Simulation summary

Co3Ir6Sc2Zr (space group No. 12) by r2SCAN -> bulk modulus 209 GPa
ScNi2P2 (space group I4/mmm) by PBEsol -> bulk modulus 175 GPa
AlZnAu2La (space group No. 119) by PBEsol -> bulk modulus 101 GPa
VB3 (space group No. 166) by PBEsol -> bulk modulus 280 GPa
Ga10PdLa2 (space group No. 139) by PET-OMat-S (machine-learned potential) -> bulk modulus 66 GPa
FrK2Ag2AuBi2 (space group C2/m) by HSE06 -> bulk modulus 17 GPa
In2Au3Pd2Ni2 (space group No. 8) by MACE-MPA-0 (machine-learned potential) -> bulk modulus 125 GPa
W2NbSi6 (space group No. 139) by PBEsol -> bulk modulus 216 GPa
Cu6NiPt5 (space group No. 71) by EAM (force field) -> bulk modulus 181 GPa
Al3NiSr3Ge2 (space group No. 189) by HSE06 -> bulk modulus 56 GPa
LaPd2Ga (space group P63/mmc) by PET-MAD-S 1.6 (machine-learned potential) -> bulk modulus 93 GPa
Zn3Cd2MgO6 (space group No. 157) by SevenNet-0 (machine-learned potential) -> bulk modulus 114 GPa
Ga4SnSb2Te (space group Fmm2) by PBEsol -> bulk modulus 46 GPa
In8TeS2Se5 (space group No. 6) by MACE-MPA-0+D3(BJ) (machine-learned potential) -> bulk modulus 25 GPa
BiAlS2 (space group No. 13) by PET-OMat-S (machine-learned potential) -> bulk modulus 69 GPa
CdHg5Se6 (space group P31m) by r2SCAN -> bulk modulus 50 GPa
Al3InP2Sb2 (space group No. 156) by PBEsol -> bulk modulus 62 GPa
AlRu2LaO6 (space group No. 31) by PBEsol -> bulk modulus 219 GPa
Cu3Ni2Pt (space group No. 8) by MACE-MPA-0 (machine-learned potential) -> bulk modulus 165 GPa
Sn2Ag4La3Ge2 (space group No. 12) by PBEsol (remark: doubtful: it relaxed to a cell whose proportions differ from the given one's by over 8%) -> bulk modulus 85 GPa
Sn3Si3N8 (space group No. 9) by MACE-MPA-0 (machine-learned potential) -> bulk modulus 139 GPa
Sn4Rh6La (space group No. 187) by PET-OMAD-S (machine-learned potential) -> bulk modulus 157 GPa
SnRbCsBr6 (space group No. 216) by LDA -> bulk modulus 19 GPa
AgIrLa2 (space group No. 166) by PBEsol -> bulk modulus 56 GPa
GaCuV2 (space group No. 11) by PET-OMat-S (machine-learned potential) -> bulk modulus 136 GPa
Ru2Ir2Co (space group R3m) by r2SCAN (remark: doubtful) -> bulk modulus 308 GPa
PdNiMg2O6 (space group No. 146) by MACE-MPA-0 (machine-learned potential) -> bulk modulus 126 GPa
Ni2Mo (space group No. 191) by PBEsol -> bulk modulus 262 GPa
Co2Mn5 (space group No. 15) by PBEsol -> bulk modulus 311 GPa
Au2ZnMgRb2Te4 (space group No. 21) by MACE-MPA-0 (machine-learned potential) -> bulk modulus 16 GPa
Cu4AgPtNi2 (space group No. 25) by r2SCAN -> bulk modulus 178 GPa
Ag2Ca3 (space group No. 127) by PBEsol -> bulk modulus 36 GPa